{"compound": "Σ5 (001) coincidence-site-lattice twist boundary decorated with manganese in body-centred cubic molybdenum", "system": "replacing Mo, 1.01 solute atoms per nm²", "method": "r²SCAN", "min. Mn-Mo interatomic distance, d_min [Å]": 2.47, "manganese solute charge by Bader partitioning [e]": 0.03, "segregation-induced normal expansion of the grain boundary, relative to the undecorated boundary [Å]": -0.03}